Computed values

compound, space group, system, functional, density of states within about 0.2 eV of the Fermi level [states/eV per atom]
Ti₂Te₂P, R-3m, "2D sheet, 1 layer", PBE+D3(BJ), 0.509